At the r2SCAN, of the electrons alone, at long wavelengths level, rhombohedral Bi2SnS4 in R-3m shows a refractive index of 3.612 and a birefringence of 1.088.
At the optB86b-vdW level, trigonal Pt3Bi4Te2 in P31m shows a net moment of 0.00 μB/atom.
At the r2SCAN, for the best-conducting or the mean polarisation level, tetragonal AgCu2S2 in P-421m (remark: above a zero of ε1 at 0.46 eV that is too damped to count) shows an energy of the lowest plasmon for the best-conducting or the mean polarisation of 1.58 eV.
At the HSE level, orthorhombic ZnAlSbSe in Pmn21 shows an energy above competing phases of 18 meV/atom.
At the r²SCAN level, LiNi2Al3 in P-3m1 shows a net moment of 0.00 μB/atom.
According to r2SCAN+rVV10, Cu4ZrTe4 in P-43m has an energy of formation of -0.34 eV/atom.
According to r²SCAN, hexagonal KAlSn in P63/mmc has a theoretical least direct gap of 0.76 eV.
At the HSE level, TlRaLaF6 in I4mm shows a theoretical band gap of 5.37 eV.